Computed values

According to BEEF-vdW on rescaled rev-vdW-DF2 geometries, the NiSi(010) slab with one F atom substituted at the Ni site 5.0 Å below its Ni/Si-terminated surface (axes b < a < c, F relaxes off the site) (remark: the same calculation in rev-vdW-DF2 missed its lab check on pure metals) has a substitution energy with F referenced to HF(g) − ½ H<sub>2</sub>(g) and Ni to ferromagnetic bulk Ni of 3.42 eV.
According to RPBE on rescaled rev-vdW-DF2 geometries, a substitutional H atom in the top layer of Cu(111) (H sits at the side of the vacancy, whose formation is included) (remark: the same calculation in rev-vdW-DF2 missed its lab check on pure metals; metastable, as the impurity lies lower away from the site) has a substitution energy (H taken from gaseous ½ H2, Cu returned to solid Cu) of 1.07 eV and an energy of the impurity at this site relative to the same kind of site 4.1 Å deep (negative means more stable here) of -0.22 eV.
According to r2SCAN+rVV10 on rescaled rev-vdW-DF2 geometries, Si in place of one Ti atom 1.0 Å below the Si-terminated C54-TiSi2(111) surface (axes a < b < c) (remark: the same calculation in rev-vdW-DF2 missed its lab check on pure metals; the clean surface is partly reconstructed; a whole plane shifted sideways, so it may depend on the slab's size) has a reaction energy ΔE for host + Si(s) → Si-substituted host + Ti(s) of 2.90 eV and an energy of the impurity at this site relative to the same kind of site 4.7 Å deep (negative means more stable here) of -1.55 eV.
According to r2SCAN+rVV10 on rescaled rev-vdW-DF2 geometries, N_Mo in MoSi<sub>2</sub>(110) (tetragonal, Mo/Si termination, site depth 2.3 Å) (N relaxes off the site) (remark: the same calculation in rev-vdW-DF2 missed its lab check on pure metals; metastable, as the impurity lies over 1 eV lower away from the site) has a substitutional impurity formation energy (μ_N set by gaseous NH<sub>3</sub> minus 3/2 H<sub>2</sub>, μ_Mo by bulk solid Mo) of 5.38 eV and an energy of the impurity at this site relative to the same kind of site 4.6 Å deep (negative means more stable here) of -0.07 eV.
At the RPBE on r2SCAN geometries level, substitutional Zn on the W site in amorphous W<sub>2</sub>N (mean over sites) (remark: not checked against measurements; a learned potential made the glass) shows a formation energy of the substitutional atom, bulk Zn and W references of 0.26 eV.
At the RPBE on rescaled rev-vdW-DF2 geometries level, Br in place of one Ru atom 4.3 Å below the Al-terminated RuAl(100) surface (remark: the same calculation in rev-vdW-DF2 missed its lab check on pure metals) shows an incorporation energy of Br in place of Ru (Br supplied by gaseous HBr minus ½ H<sub>2</sub>, displaced atom going to crystalline Ru) of 4.11 eV.
At the rev-vdW-DF2 level, the CoSi(100) slab with one Ga atom substituted at the Co site 4.3 Å below its Co/Si-terminated surface (remark: this method missed its lab check on pure metals; the clean slab may be magnetic) shows a Ga-for-Co substitutional energy with μ(Ga) = E(GaH<sub>3</sub>, gas) − (3/2)E(H<sub>2</sub>, gas) and μ(Co) = E(FM bulk Co) per atom of 1.03 eV.
At the rev-vdW-DF2 level, N_Ir in IrSi(011) (Si-terminated, site depth 0.6 Å) (axes b < a < c, N relaxes off the site) (remark: this method missed its lab check on pure metals) shows a substitutional impurity formation energy (μ_N set by gaseous NH<sub>3</sub> minus 3/2 H<sub>2</sub>, μ_Ir by bulk solid Ir) of 2.13 eV.